First-principles data

* SiO$_2$(101) (α-cristobalite, OSiMe3: 2.4 nm⁻², OH: 2.4 nm⁻²), surface C atom (bonded to 3 H, and to C of the adsorbate; 1.4 Å below the adsorbate-free surface's top heavy atom) beside reacted HCOOH (turned into C2H5O2 (with CH3 from the slab, on Si)), at a coverage of 0.61/nm²: HSE06 ΔSCF on r2SCAN+rVV10 geometries (remark: its lab check passed, but had no case like this; one of several forms of this termination; other products may be lower) core-level C 1s binding energy (from the vacuum level of the adsorbate-free surface, calibrated to one measured line) 289.46 eV
* a-Al$_2$O$_3$ (7.2 OH/nm²), C atom (bonded to 2 H and 2 C; C-C 1.48 to 1.52 Å) of intact adsorbed butanal, at a coverage of 0.90/nm²: HSE06 ΔSCF on r2SCAN+rVV10 geometries (remark: one small patch, and a learned potential made the glass; the surface is metastable, as it has a lower form; less sure, as electrons probably drifted into a level that the hole pulls down) core-level C 1s binding energy (from the vacuum level of the adsorbate-free surface, calibrated to one measured line) 291.42 eV
* bare Ru(0001), C atom (bonded to 3 H and C) of intact adsorbed EtOH, coverage 0.99 per nm²: RPBE ΔSCF on r2SCAN+rVV10 geometries core-level C 1s binding energy (from the Fermi level, calibrated to one measured line) 284.67 eV
* pristine ($\bar{1}$11) facet of m-HfO$_2$, C atom (bonded to 2 H, C and Ga; C-C 1.53 Å, C-Ga 1.98 Å) of intact adsorbed GaEt3, at a coverage of 0.76/nm²: HSE06 ΔSCF on r2SCAN+rVV10 geometries (remark: its lab check passed, but had no case like this) core-level C 1s binding energy (from the vacuum level of the adsorbate-free surface, calibrated to one measured line) 288.34 eV
* bare monoclinic ZrO2(-111), C atom (bonded to 3 H and Si; one of 2 alike) of intact adsorbed SiMe2(NMe2)2, coverage 0.75 per nm²: PBEsol ΔSCF on r2SCAN+rVV10 geometries (remark: its lab check passed, but had no case like this) core-level C 1s binding energy (from the vacuum level of the adsorbate-free surface, calibrated to one measured line) 289.61 eV
* Ir(111) (clean surface), C atom (in C8H13Pt; bonded to 3 H and C) of the adsorbed product of the step Pt(MeCp)Me3 → Pt(MeCp)Me2* + Me*, at a coverage of 0.98/nm²: RPBE ΔSCF on r2SCAN+rVV10 geometries (remark: its lab check passed, but had no case like this; the product may have lower forms) core-level C 1s binding energy (from the Fermi level, calibrated to one measured line) 284.39 eV
* bare Si(100), with buckled dimers (p(2×2)), C atom (in CO; bonded to O, and to Si of the surface) of reacted W(CO)6 (split into C5O5W (on Si) and CO (on Si)), coverage 0.85 per nm²: r2SCAN ΔSCF on r2SCAN+rVV10 geometries (remark: its lab check passed, but had no case like this; other products may be lower; less sure, as electrons probably drifted into a level that the hole pulls down) core-level C 1s binding energy (from the vacuum level of the adsorbate-free surface, calibrated to one measured line) 291.74 eV